RPBE predicts that cobalt silicide (CoSi2) in #225 (fluorite-type structure, under a constant hydrostatic pressure of 8 GPa, in shear on (001) along [110], other stresses relaxed, stress and strain counted from the hydrostatic state) (remark: past the first instability in r2SCAN) has a true shear stress at a shear strain of 14% of 9.47 GPa. PBE0-D3(BJ)//ωB97X-D3(BJ) gives the gas-phase dissociative ionization e⁻ + SiHFBr2 → SiFBr2⁺ + H + 2 e⁻ (remark: not checked against measurements) a reaction threshold energy from thermochemistry at 0 K of 11.68 eV. r2SCAN+rVV10 predicts that the reaction MoF6 → MoF5* + F* (opening one of the surface's Si-N bonds) on amorphous Si2N2O with 1.7 NH2, 3.4 OH and 3.4 NH per nm² (1.18 nm² cell) (remark: not checked against measurements; its edge-sharing tetrahedra may be unusually reactive; one patch of a glass that a learned potential made; the slab has a lower form) has a reaction energy from the separated reactants to the adsorbed products of -1.58 eV. r2SCAN+rVV10//rev-vdW-DF2 predicts that CH2C* → CHC* + H* on the Mo/N-terminated β-Mo2N(001) surface (remark: not checked against measurements) has a Δ_rE for separately adsorbed species of 0.47 eV. r2SCAN ΔSCF on r2SCAN+rVV10 geometries predicts that a surface Zn atom (bonded to 3 O, and to O of the adsorbate; 1.4 Å below the adsorbate-free surface's top heavy atom) beside the adsorbed product of the step OH* + CF3COOH → O2CCF3* + H2O on hydroxylated wurtzite ZnO(0001), with 5.6 bridging OH per nm² (coverage 0.92 per nm²) (remark: its lab check passed, but had no case like this; the slab has an unscreened polarization field; the slab's own field lowers the top's lines by roughly 0.2 eV against the substrate's; its calibration, in a metal, may not carry over; the product may have lower forms) has a Zn 2p3/2 core ionization energy (relative to the vacuum level of the surface with no adsorbate, calibrated using one experimental peak) of 1024.23 eV. DFT (r2SCAN) gives a periodically ordered alloy containing 1 P_As per 8 As lattice sites in gallium arsenide (GaAs) in #216 (neutral Ga8As7P cell of symmetry F-43m, in tension along [111], other stresses relaxed) an elastic strain energy per atom under a tensile strain of 15% of 173.9 meV per atom and an elastic strain energy per atom under a tensile strain of 17.5% of 219.1 meV per atom. DFT (PBEsol) predicts that the band of the O-H stretch of hydrogen-bonded OH bonded to two Hf (one mode per cell) at the reacting site after the step O-H* + SiMe3Cl → O-SiMe3* + HCl on hydroxylated (-111) face of monoclinic-phase HfO2 with singly coordinated OH at 2.3 nm⁻² and bridging OH at 2.3 nm⁻² (1.3 nm² cell) (remark: not checked against measurements; the product may have lower forms) has an out-of-plane IR intensity per cell of 59 km/mol. HSE06 on r2SCAN geometries predicts that an O atom (bonded to 1 In and 2 Ga at 1.85 to 2.12 Å) in a-In–Ga–Zn–O with cation ratio In:Ga:Zn = 3:2:1 (defect-free, quenched sample 2) (remark: such values missed their lab check; a learned potential made the glass) has a NQCC C_Q for ¹⁷O of 4.88 MHz. r2SCAN+rVV10 gives a ferroelectric o-phase (Pca21) Hf0.5Zr0.5O2 (111) layer between two grounded Ru (0001) contacts (6 cation planes thick, ordered alloy, at +2% biaxial strain, hcp Ru strained to fit the film, abrupt single-domain model, polarization counted from cubic fluorite, planes counted from the interface that the polarization points away from) (remark: not checked against measurements) an out-of-plane polar displacement of cations relative to anions in cation layer 1 of 0.13 angstrom, an out-of-plane polar displacement of cations relative to anions in cation layer 2 of 0.17 angstrom, an out-of-plane polar displacement of cations relative to anions in cation layer 3 of 0.16 angstrom, an out-of-plane polar displacement of cations relative to anions in cation layer 4 of 0.16 angstrom, an out-of-plane polar displacement of cations relative to anions in cation layer 5 of 0.16 angstrom and an out-of-plane polar displacement of cations relative to anions in cation layer 6 of 0.21 angstrom. ωB97M-V/C-PCM//B3LYP-D4 gives the aqueous oxidation of the Ge-Ge bond of Ge(GeH3)2(OH)-GeH3 (a cluster model of germanium) by HO2⁻ (3 further explicit waters, etchant at 1 mol/L, one-step oxidation) (remark: this method missed its lab check) a G(reactant complex) − G(separated reactants) at 25 °C of 2.8 kJ/mol, a Gibbs energy of the transition state relative to the separated reactants (2 Ge-O bonds form, Ge-Ge breaks, O-O breaks and H transfer, 25 °C) of 66.0 kJ/mol and a G(product complex) − G(separated reactants) at 25 °C of -348.5 kJ/mol. HSE06 on r2SCAN geometries predicts that an O atom (bonded to 2 In, 1 Ga and 1 Zn; 3.01 Å from the defect) at an O vacancy (charge 0; the missing O was bonded to 3 In; nearest metals In at 1.7 Å, In at 1.8 Å, In at 2.1 Å, Zn at 3.1 Å and In at 3.2 Å) in amorphous InGaZnO4 (a-InGaZnO4) (remark: such values missed their lab check; a learned potential made the glass) has a NQCC C_Q for ¹⁷O of 2.76 MHz. BEEF-vdW on rescaled rev-vdW-DF2 geometries gives the Al-on-Ni antisite defect 1.4 Å under the Al-terminated (100) face of NiAl (remark: the same calculation in rev-vdW-DF2 missed its lab check on pure metals; the clean slab may be magnetic) a substitution energy of Al for Ni relative to solid Al and ferromagnetic bulk Ni of 1.58 eV. ωB97X-D3(BJ) gives the gas-phase reaction HCl + Si(OCH3)(OSiH3)3 → Si(OH)(OSiH3)3 + CH3Cl (second reactant: a molecular model of a methoxy group; surface modeled: silica) a Δ‡S at 298 K and 1 bar (singlet PES, referenced to separated reactants) of -157.1 J/(mol K) and a vibrational zero-point component of Δ‡H on the singlet PES referenced to the separated reactants of 5.8 kJ/mol. r2SCAN+rVV10 gives wurtzite GaN co-doped with Li (2.08% of cation sites) and Ti (4.17% of cation sites) (stress-free, one quasi-random Ga45Ti2LiN48 cell, single domain) (remark: this method missed its lab check) a d33 piezoelectric coefficient of 3.0 pm/V, a d31 piezoelectric coefficient of -1.5 pm/V, a d15 piezoelectric coefficient of -3.1 pm/V and a d33,f (clamped film, along c) of 2.22 pm/V. r2SCAN+rVV10 on rescaled rev-vdW-DF2 geometries gives a substitutional B impurity at a lattice site 5.4 Å beneath the (100) surface of Cu (remark: the same calculation in rev-vdW-DF2 missed its lab check on pure metals) a formation energy of substitutional B at the Cu site relative to BH3(g) − 3/2 H2(g) and Cu(s) of 0.78 eV. RPBE//r2SCAN+rVV10 gives the reaction SiCl2(g) + H* → SiHCl2* (insertion in a surface bond) at a surface C atom on H-covered 4H-SiC(000-1) (0.98 nm² cell) (remark: not checked against measurements) an E_a (relative to the adsorbed state) of 2.09 eV, a transition-state energy relative to the separated reactants of 2.26 eV, a reverse reaction barrier of 3.16 eV and an E_a,overall (largest energy increase from any state to a later one) of 2.26 eV. r2SCAN+rVV10//rev-vdW-DF2 predicts that the reaction CH3CH2CH2CH3* → CH3CH2CH2CH2* + H* on Co(0001) (remark: the same calculation in rev-vdW-DF2 missed its lab check) has an activation energy from the adsorbed reactant of 0.94 eV and an E_a,app (from the gas-phase reactant) of 0.39 eV. RPBE//rev-vdW-DF2 gives the surface reaction Ta(CH3)3Cl(ads) + AlH(CH3)2Cl(ads) → TaH(CH3)3Cl(ads) + Al(CH3)2Cl(ads) on Al-terminated Al3Ta(110) (remark: this method puts whole depositions too far uphill) a Δ_rE for separately adsorbed species of 0.17 eV. DD-r2SCAN predicts that the H–W complex (H(i)–W(Hf)) in ordered Hf0.5Zr0.5O2 in #7 (an ordered alloy, in its lowest form at each charge) (remark: the supercell may bias an open shell's anisotropy; not checked against measurements) has a lowest principal value of the elastic dipole tensor for q = -1, E_F = E_VBM (positive = expansive) of -1.8 eV, a P_2 (principal elastic dipole components ordered P_1 ≤ P_2 ≤ P_3, positive = expansive), q = -1, E_F = E_VBM of 3.2 eV and a largest principal elastic dipole component, q = -1, Fermi level referenced to and set at the VBM (positive sign for lattice dilation) of 12.6 eV. HSE06 on r2SCAN geometries predicts that an O atom (bonded to 1 In, 1 Ga and 1 Zn; to 1 In and 2 Ga without the defect; 2.32 Å from the defect) at an O vacancy (charge +2; the missing O was bonded to 2 In, 1 Ga and 1 Zn; nearest metals Zn at 2.1 Å, In at 2.5 Å, In at 2.5 Å, Ga at 2.7 Å and In at 3.5 Å) in a-In–Ga–Zn–O with cation ratio In:Ga:Zn = 3:1:1 (remark: such values missed their lab check; a learned potential made the glass; includes a lasting rearrangement of the glass) has a NQCC C_Q for ¹⁷O of 4.96 MHz. rev-vdW-DF2 gives SiI2N(CH3)2* → N(CH3)2* + SiI2* on the Si-terminated TiSi(210) surface (b < c < a) (remark: this method missed its lab check; the barrier may be too low, as DFT didn't follow the whole path) an activation energy from the adsorbed reactant of 1.40 eV. a collision-limit estimate on PBE0-D3(BJ) predicts that the gas-phase reaction HfCl(NMe2)3 → HfCl(NMe2)2 + NMe2 (remark: not checked against measurements) has an upper limit of log10 k∞ (k∞ in s⁻¹) at 200 °C of -22.2, an upper limit of log10 k∞ (k∞ in s⁻¹) at 300 °C of -14.8 and an upper limit of log10 k∞ (k∞ in s⁻¹) at 400 °C of -9.6. transition-state theory on optB88-vdW//r2SCAN+rVV10 gives the reaction [C6H5S]* + Ru(tmm)(CO)3 → [C6H5S]Ru(tmm)(CO)2* + CO (Ru(tmm)(CO)3 = tricarbonyl(trimethylenemethane)ruthenium) at a full inhibitor layer of benzenethiol (bound by PhSH + NH2* → C6H5S* + NH3; 3.4 per nm²) on a-Si3N4 with 4.3 NH2/nm² and 4.3 NH/nm² (1.16 nm² cell, gas at 10 Pa) (remark: not checked against measurements; a higher saddle may lie on the way; an unconfirmed saddle; its edge-sharing tetrahedra may be unusually reactive; one patch of a glass that a learned potential made; the slab has a lower form; with estimated vibrations) a base-10 logarithm of the per-site net rate in s⁻¹ at 150 °C, assuming no competing reactions of -29.2, a base-10 logarithm of the per-site net rate in s⁻¹ at 250 °C, assuming no competing reactions of -23.7 and a base-10 logarithm of the per-site net rate in s⁻¹ at 350 °C, assuming no competing reactions of -19.9. HSE06 on r2SCAN+rVV10 geometries gives wurtzite GaN with 8.33% Lu on the cation sublattice ((0001) film at -2% biaxial strain, one quasi-random Ga44Lu4N48 cell, uniform polarization reversal through the layered hexagonal structure) (remark: not checked against measurements) a ferroelectric switching barrier of 596.7 meV per formula unit.